DFT results

LaH3 in Fm-3m, (110) surface, 5.9 Å film by DFT-LDA => ionization energy 2.89 eV
(100) orthorhombic NiSi surface in Pnma, #62, d_slab = 13.0 Å by revPBE => N(E) within ~0.2 eV of EF 0.455 states/eV per atom
β-TaNO in P21/c, #14 by HSE06@PBE => calculated band gap 3.28 eV; vs measured: band gap 2.4 eV
Ca2PI in R-3m, #166, Se_I, Se doping level: 14.3% by r2SCAN meta-GGA => cell parameter a 4.274 angstrom, c-axis lattice parameter 22.01 angstrom, doped-site bond distance d_avg, averaged over the 6 nearest neighbours 3.138 angstrom, relative change in mean atomic volume -2.765 %
VSe2 in P-3m1, #164, isolated sheet, 5-layer slab by r²SCAN+rVV10 => N(E) within ~0.2 eV of EF 0.775 states/eV per atom
Al3BP4 in P-43m, #215 by DFT (PBEsol) => ω_max(Γ) of the simulation cell 581.2 1/cm, enthalpy of mixing ΔH_mix from the F-43m end members BP and AlP 159.1 meV per atom
Ni8PdPtFe2 in Pm, #6 by EAM (force field) => average volume per atom 11.5 A^3/atom
W2MoN3 in R32, #155 by DFT-LDA => N(E) within ~0.4 eV of EF 0.530 states/eV per atom
(100) ordered Mg0.5Zn0.5O surface in Cmmm, #65, d_slab = 7.9 Å by rigid-ion Morse (force field) => specific surface energy 2.89 J m-2
ZnMg2Cl6 in C2/m, #12, isolated sheet, 1 ML by HSE06@PBE => calculated band gap 6.33 eV
W3MoSi8 in Immm, (010) surface, 3.9 Å film by DFT (PBE) => N(E) within ~0.2 eV of EF 1.123 states/eV per atom
(110) zinc-blende SiC surface, H-terminated 6.2 Å slab by DFT (PBEsol) => slab thickness between the outermost non-H nuclei 4.596 angstrom, smallest separation between two non-hydrogen atoms 1.867 angstrom
Al4Ba in I4/mmm, #139, V_Ba[0], 25-atom simulation cell, +1.5% equibiaxial strain parallel to (001) by revPBE+D3(BJ) => N(E) within ~0.4 eV of EF 0.314 states/eV per atom
SnAl4O8 in C2/m, #12, N_O (next to 4 Al), site fraction 1/24 by r2SCAN meta-GGA => total spin moment ms of the cell 1 μ_B, maximum spin magnetic moment on a single atom 0.528 μ_B
ZrGeO4, (001) film, about 11 Å thick by DFT (PBEsol) => E_vac − E_CBM 3.94 eV
Cd4YSbS2O2 in P4/mmm, #123 by MACE-MPA-0 (machine-learned potential) => ΔHf -0.85 eV atom⁻¹